| Formula | Space group | Method | Remark | Result |
|---|---|---|---|---|
| As2Hg | P-3m1 | HSE06 + spin-orbit coupling | - | σ/τ at zero doping and T = 300 K 0.023 ×10¹⁸ per Ω m s; σ/τ at zero doping and T = 600 K 0.79 ×10¹⁸ per Ω m s; σ/τ at zero doping and T = 900 K 3.3 ×10¹⁸ per Ω m s |
| MoSi2-type Al2Os | - | HSE06 + spin-orbit coupling | - | σaa/τ at zero doping and T = 600 K 0.00037 ×10¹⁸ per Ω m s; σaa/τ at zero doping and T = 900 K 0.022 ×10¹⁸ per Ω m s; undoped conductivity σ along lattice vector c divided by scattering time τ at 600 K 0.00076 ×10¹⁸ per Ω m s; undoped conductivity σ along lattice vector c divided by scattering time τ at 900 K 0.045 ×10¹⁸ per Ω m s |
| Mg3Ta6O11 | P-3m1 | HSE06 + spin-orbit coupling | - | σaa/τ at zero doping and T = 600 K 0.00010 ×10¹⁸ per Ω m s; σaa/τ at zero doping and T = 900 K 0.0078 ×10¹⁸ per Ω m s; undoped conductivity σ along lattice vector c divided by scattering time τ at 600 K 9e-05 ×10¹⁸ per Ω m s; undoped conductivity σ along lattice vector c divided by scattering time τ at 900 K 0.0062 ×10¹⁸ per Ω m s |
| PtSnTe | Pca2_1 | r²SCAN + spin-orbit coupling | The undoped crystal's own electrons and holes change the coefficient by 10 μV/K or more up to 10¹⁹ per cm³ at 300 K, up to 10²⁰ at 600 K and up to 10²⁰ at 900 K, and the second set's often at heavier doping and lower temperature too. Those values hang on the gap, and on giving electrons and holes the same relaxation time. r2SCAN usually makes a gap too narrow. HSE06 gives these bands a gap of 0.17 eV | undoped conductivity σ along lattice vector c divided by scattering time τ at 300 K 0.58 ×10¹⁸ per Ω m s; undoped conductivity σ along lattice vector c divided by scattering time τ at 600 K 3.1 ×10¹⁸ per Ω m s; undoped conductivity σ along lattice vector c divided by scattering time τ at 900 K 7.7 ×10¹⁸ per Ω m s |
| wurtzstannite copper zinc germanium sulfide | - | HSE06 + spin-orbit coupling | - | σaa/τ at zero doping and T = 900 K 9.6e-05 ×10¹⁸ per Ω m s; ratio of b-axis electrical conductivity to relaxation time at 900 K without doping 5.2e-05 ×10¹⁸ per Ω m s; undoped conductivity σ along lattice vector c divided by scattering time τ at 900 K 6.5e-05 ×10¹⁸ per Ω m s |
| BiCuSr | P6_3/mmc | r²SCAN + spin-orbit coupling | The undoped crystal's own electrons and holes change the coefficient by 10 μV/K or more up to 10¹⁹ per cm³ at 300 K, up to 10²⁰ at 600 K and up to 10²⁰ at 900 K, and the second set's often at heavier doping and lower temperature too. Those values, of which some even have their sign reversed, hang on the overlap, and on giving electrons and holes the same relaxation time. r2SCAN can close a real gap | σaa/τ at zero doping and T = 300 K 9.4 ×10¹⁸ per Ω m s; σaa/τ at zero doping and T = 600 K 14 ×10¹⁸ per Ω m s; σaa/τ at zero doping and T = 900 K 20 ×10¹⁸ per Ω m s; undoped conductivity σ along lattice vector c divided by scattering time τ at 300 K 1.8 ×10¹⁸ per Ω m s; undoped conductivity σ along lattice vector c divided by scattering time τ at 600 K 2.9 ×10¹⁸ per Ω m s; undoped conductivity σ along lattice vector c divided by scattering time τ at 900 K 4.5 ×10¹⁸ per Ω m s |
| As4Hf2NiPd3Zr | Pm | r²SCAN + spin-orbit coupling | The undoped crystal's own electrons and holes change the coefficient by 10 μV/K or more up to 10²⁰ per cm³ at 300 K, up to 10²¹ at 600 K and up to 10²¹ at 900 K, and the second set's often at heavier doping and lower temperature too. Those values, of which some even have their sign reversed, hang on the overlap, and on giving electrons and holes the same relaxation time. r2SCAN can close a real gap. HSE06 gives these bands no gap | electrical conductivity per relaxation time σ/τ of the undoped material in its most conductive direction at 300 K 28 ×10¹⁸ per Ω m s; electrical conductivity per relaxation time σ/τ of the undoped material in its most conductive direction at 600 K 32 ×10¹⁸ per Ω m s; electrical conductivity per relaxation time σ/τ of the undoped material in its most conductive direction at 900 K 37 ×10¹⁸ per Ω m s; relaxation-time-normalized conductivity at 300 K (undoped, second-highest principal value) 15 ×10¹⁸ per Ω m s; relaxation-time-normalized conductivity at 600 K (undoped, second-highest principal value) 17 ×10¹⁸ per Ω m s; relaxation-time-normalized conductivity at 900 K (undoped, second-highest principal value) 20 ×10¹⁸ per Ω m s |
| CdHgTe2 | I-42d | HSE06 + spin-orbit coupling | - | σ/τ at zero doping and T = 300 K 0.00010 ×10¹⁸ per Ω m s; σ/τ at zero doping and T = 600 K 0.028 ×10¹⁸ per Ω m s; σ/τ at zero doping and T = 900 K 0.22 ×10¹⁸ per Ω m s |
| Au2HfTe3 | C2/m | HSE06 + spin-orbit coupling | - | electrical conductivity per relaxation time σ/τ of the undoped material in its most conductive direction at 600 K 0.013 ×10¹⁸ per Ω m s; electrical conductivity per relaxation time σ/τ of the undoped material in its most conductive direction at 900 K 0.26 ×10¹⁸ per Ω m s; relaxation-time-normalized conductivity at 600 K (undoped, second-highest principal value) 0.011 ×10¹⁸ per Ω m s; relaxation-time-normalized conductivity at 900 K (undoped, second-highest principal value) 0.19 ×10¹⁸ per Ω m s; undoped σ/τ along the least conducting axis at 600 K 0.0058 ×10¹⁸ per Ω m s; undoped σ/τ along the least conducting axis at 900 K 0.11 ×10¹⁸ per Ω m s |
| PRhS4 | P-1 | r²SCAN + spin-orbit coupling | The undoped crystal's own electrons and holes change the coefficient by 10 μV/K or more up to 10¹⁸ per cm³ at 900 K, and the second set's often at heavier doping and lower temperature too. Those values hang on the gap, and on giving electrons and holes the same relaxation time. r2SCAN usually makes a gap too narrow. HSE06 gives these bands a gap of 2.11 eV | electrical conductivity per relaxation time σ/τ of the undoped material in its most conductive direction at 900 K 0.0076 ×10¹⁸ per Ω m s; relaxation-time-normalized conductivity at 900 K (undoped, second-highest principal value) 0.0030 ×10¹⁸ per Ω m s; undoped σ/τ along the least conducting axis at 900 K 0.0014 ×10¹⁸ per Ω m s |
| AgCuIn2S4 | I-42m | HSE06 + spin-orbit coupling | - | σaa/τ at zero doping and T = 600 K 0.00013 ×10¹⁸ per Ω m s; σaa/τ at zero doping and T = 900 K 0.0083 ×10¹⁸ per Ω m s; undoped conductivity σ along lattice vector c divided by scattering time τ at 600 K 0.00012 ×10¹⁸ per Ω m s; undoped conductivity σ along lattice vector c divided by scattering time τ at 900 K 0.0079 ×10¹⁸ per Ω m s |
| Y2AgP2O | C2/m | r²SCAN + spin-orbit coupling | The undoped crystal's own electrons and holes change the coefficient by 10 μV/K or more up to 10¹⁹ per cm³ at 300 K, up to 10²⁰ at 600 K and up to 10²⁰ at 900 K, and the second set's often at heavier doping and lower temperature too. Those values, of which some even have their sign reversed, hang on the gap, and on giving electrons and holes the same relaxation time. r2SCAN usually makes a gap too narrow. HSE06 gives these bands a gap of 0.35 eV | σ/τ at zero doping and T = 300 K 0.31 ×10¹⁸ per Ω m s; σ/τ at zero doping and T = 600 K 2.4 ×10¹⁸ per Ω m s; σ/τ at zero doping and T = 900 K 5.7 ×10¹⁸ per Ω m s |
| VO(PO4) | P4/n | r²SCAN + spin-orbit coupling | - | σ/τ at zero doping and T = 900 K 0.00012 ×10¹⁸ per Ω m s |
| selenium monosulfide (SeS) | C2 | r²SCAN + spin-orbit coupling | - | electrical conductivity per relaxation time σ/τ of the undoped material in its most conductive direction at 900 K 0.00048 ×10¹⁸ per Ω m s; relaxation-time-normalized conductivity at 900 K (undoped, second-highest principal value) 0.00038 ×10¹⁸ per Ω m s; undoped σ/τ along the least conducting axis at 900 K 0.00018 ×10¹⁸ per Ω m s |
| B4WY | Pbam | r²SCAN + spin-orbit coupling | The undoped crystal's own electrons and holes change the coefficient by 10 μV/K or more up to 10¹⁸ per cm³ at 300 K, up to 10¹⁹ at 600 K and up to 10²⁰ at 900 K, and the second set's often at heavier doping and lower temperature too. Those values, of which some even have their sign reversed, hang on the gap, and on giving electrons and holes the same relaxation time. r2SCAN usually makes a gap too narrow. HSE06 gives these bands a gap of 0.44 eV | σ/τ at zero doping and T = 300 K 0.021 ×10¹⁸ per Ω m s; σ/τ at zero doping and T = 600 K 0.95 ×10¹⁸ per Ω m s; σ/τ at zero doping and T = 900 K 4.2 ×10¹⁸ per Ω m s |
| Al2As4Sr3 | C2/c | r²SCAN + spin-orbit coupling | - | σ/τ at zero doping and T = 900 K 0.00057 ×10¹⁸ per Ω m s |
| Bi4Se3Te3 | Cm | r²SCAN + spin-orbit coupling | The undoped crystal's own electrons and holes change the coefficient by 10 μV/K or more up to 10¹⁸ per cm³ at 300 K, up to 10¹⁹ at 600 K and up to 10²⁰ at 900 K, and the second set's often at heavier doping and lower temperature too. Those values, of which some even have their sign reversed, hang on the gap, and on giving electrons and holes the same relaxation time. r2SCAN usually makes a gap too narrow. HSE06 gives these bands a gap of 0.21 eV | σ/τ at zero doping and T = 300 K 0.065 ×10¹⁸ per Ω m s; σ/τ at zero doping and T = 600 K 1.1 ×10¹⁸ per Ω m s; σ/τ at zero doping and T = 900 K 3.3 ×10¹⁸ per Ω m s |
| AgCd2GaSe4 | I-42m | r²SCAN + spin-orbit coupling | The undoped crystal's own electrons and holes change the coefficient by 10 μV/K or more up to 10¹⁸ per cm³ at 900 K, and the second set's often at heavier doping and lower temperature too. Those values hang on the gap, and on giving electrons and holes the same relaxation time. r2SCAN usually makes a gap too narrow. HSE06 gives these bands a gap of 1.39 eV | σ/τ at zero doping and T = 600 K 0.00091 ×10¹⁸ per Ω m s; σ/τ at zero doping and T = 900 K 0.031 ×10¹⁸ per Ω m s |
| Ag8Te3Se | P1 | HSE06 + spin-orbit coupling | - | electrical conductivity per relaxation time σ/τ of the undoped material in its most conductive direction at 300 K 5.4e-05 ×10¹⁸ per Ω m s; electrical conductivity per relaxation time σ/τ of the undoped material in its most conductive direction at 600 K 0.032 ×10¹⁸ per Ω m s; electrical conductivity per relaxation time σ/τ of the undoped material in its most conductive direction at 900 K 0.33 ×10¹⁸ per Ω m s; relaxation-time-normalized conductivity at 300 K (undoped, second-highest principal value) 3.3e-05 ×10¹⁸ per Ω m s; relaxation-time-normalized conductivity at 600 K (undoped, second-highest principal value) 0.022 ×10¹⁸ per Ω m s; relaxation-time-normalized conductivity at 900 K (undoped, second-highest principal value) 0.24 ×10¹⁸ per Ω m s |
| Ag2CdSiSe4 | I-42m | r²SCAN + spin-orbit coupling | The undoped crystal's own electrons and holes change the coefficient by 10 μV/K or more up to 10¹⁹ per cm³ at 900 K, and the second set's often at heavier doping and lower temperature too. Those values hang on the gap, and on giving electrons and holes the same relaxation time. r2SCAN usually makes a gap too narrow. HSE06 gives these bands a gap of 1.40 eV | σaa/τ at zero doping and T = 600 K 0.0027 ×10¹⁸ per Ω m s; σaa/τ at zero doping and T = 900 K 0.066 ×10¹⁸ per Ω m s; undoped conductivity σ along lattice vector c divided by scattering time τ at 600 K 0.0019 ×10¹⁸ per Ω m s; undoped conductivity σ along lattice vector c divided by scattering time τ at 900 K 0.049 ×10¹⁸ per Ω m s |
| CuGaSTe | Cc | r²SCAN + spin-orbit coupling | The undoped crystal's own electrons and holes change the coefficient by 10 μV/K or more up to 10¹⁸ per cm³ at 900 K, and the second set's often at heavier doping and lower temperature too. Those values hang on the gap, and on giving electrons and holes the same relaxation time. r2SCAN usually makes a gap too narrow. HSE06 gives these bands a gap of 1.55 eV | σ/τ at zero doping and T = 600 K 0.00053 ×10¹⁸ per Ω m s; σ/τ at zero doping and T = 900 K 0.019 ×10¹⁸ per Ω m s |
| SnTe4Zn2 | P-42m | HSE06 + spin-orbit coupling | - | σ/τ at zero doping and T = 300 K 0.018 ×10¹⁸ per Ω m s; σ/τ at zero doping and T = 600 K 0.36 ×10¹⁸ per Ω m s; σ/τ at zero doping and T = 900 K 1.4 ×10¹⁸ per Ω m s |
| Bi2CuS5Sc | Cmc2_1 | r²SCAN + spin-orbit coupling | The undoped crystal's own electrons and holes change the coefficient by 10 μV/K or more up to 10¹⁸ per cm³ at 600 K and up to 10¹⁹ at 900 K, and the second set's often at heavier doping and lower temperature too. Those values, of which some even have their sign reversed, hang on the gap, and on giving electrons and holes the same relaxation time. r2SCAN usually makes a gap too narrow. HSE06 gives these bands a gap of 1.32 eV | σaa/τ at zero doping and T = 600 K 0.0080 ×10¹⁸ per Ω m s; σaa/τ at zero doping and T = 900 K 0.16 ×10¹⁸ per Ω m s; ratio of b-axis electrical conductivity to relaxation time at 600 K without doping 0.0027 ×10¹⁸ per Ω m s; ratio of b-axis electrical conductivity to relaxation time at 900 K without doping 0.055 ×10¹⁸ per Ω m s; undoped conductivity σ along lattice vector c divided by scattering time τ at 600 K 0.0028 ×10¹⁸ per Ω m s; undoped conductivity σ along lattice vector c divided by scattering time τ at 900 K 0.049 ×10¹⁸ per Ω m s |
| As2Er2Ni | P6_3/mmc | r²SCAN + spin-orbit coupling | The undoped crystal's own electrons and holes change the coefficient by 10 μV/K or more up to 10²¹ per cm³ at 300 K, up to 10²¹ at 600 K and up to 10²¹ at 900 K, and the second set's often at heavier doping and lower temperature too. Those values, of which some even have their sign reversed, hang on the overlap, and on giving electrons and holes the same relaxation time. r2SCAN can close a real gap. In the DFT code and without spin-orbit coupling, HSE06 gives these bands no gap | σ/τ at zero doping and T = 300 K 88 ×10¹⁸ per Ω m s; σ/τ at zero doping and T = 600 K 92 ×10¹⁸ per Ω m s; σ/τ at zero doping and T = 900 K 96 ×10¹⁸ per Ω m s |